crystal  theory  remark  result
Fm-3m Pd(100) on Pnma CaZrO3(010)  r2SCAN+rVV10  this method failed a lab check: work of separation  interfacial work of separation 1.69 J m⁻²
cubic potassium bromide (100)/cubic Ca3PN(100) interface  r2SCAN+rVV10  -  interfacial work of separation 0.466 J m⁻²; closest atomic contact across the interface 2.73 Å; interfacial dipole -0.920 eV
Cd0.25Mg0.75Se0.75Te0.25/Hg0.25Mg0.75Se on Hg0.25Mg0.75Se(001)  HSE06 + SOC  -  conduction band offset (Hg0.25Mg0.75Se relative to Cd0.25Mg0.75Se0.75Te0.25) -0.483 eV; calculated energy gap of Hg0.25Mg0.75Se 2.11 eV
R-3m RbLuS2(0001) on P63/mmc MoTe2(0001)  r2SCAN+rVV10  -  interfacial work of separation 0.222 J m⁻²; closest atomic contact across the interface 3.64 Å; interfacial dipole -2.21 eV
InGaAs (In fraction 0.25)–InGaAs (In fraction 0.1875) heterointerface, coherently strained to (110)-oriented GaAs  HSE06 + SOC  -  conduction band offset (In0.1875Ga0.8125As relative to In0.25Ga0.75As) 0.0476 eV; valence band offset (In0.25Ga0.75As relative to In0.1875Ga0.8125As) 0.0329 eV; calculated energy gap of In0.25Ga0.75As 0.976 eV; calculated energy gap of In0.1875Ga0.8125As 1.06 eV
hexagonal chromium aluminum carbide (0001)/rhombohedral RbTmO2(0001) interface, fit 3  r2SCAN+rVV10  -  closest atomic contact across the interface 3.86 Å; interfacial dipole 3.17 eV
cubic nickel monoaluminide (111)/cubic K2Pt(111) interface  r2SCAN+rVV10  this method failed a lab check: work of separation  interfacial work of separation 1.80 J m⁻²
cubic sodium iodide (110)/orthorhombic La2TiO5(001) interface  r2SCAN+rVV10  -  interfacial work of separation 0.538 J m⁻²; closest atomic contact across the interface 2.33 Å; interfacial dipole 0.556 eV
monolayer PtSe2 on Pt3Sn(111)  r2SCAN+rVV10 with HSE06 band edges  this method failed a lab check: a barrier's change between two contacts, against spectra  Schottky barrier Φ_n 0.941 eV; Schottky barrier Φ_p 0.800 eV
AuRh on amorphous HfO2  r2SCAN with HSE06 band edges  a learned potential made the glass; doubtful  Schottky barrier Φ_p 3.04 eV
P21/m ZrSe3(001) on P21/c TaON(100)  r2SCAN+rVV10 with HSE06 band edges  -  valence band offset (ZrSe3 relative to TaON) 1.91 eV; conduction band offset (ZrSe3 relative to TaON) -0.218 eV
rhombohedral potassium lanthanum sulfide (10-14)/cubic barium stannate (110) interface  r2SCAN+rVV10  -  interfacial work of separation 0.825 J m⁻²; closest atomic contact across the interface 2.40 Å; interfacial dipole -0.375 eV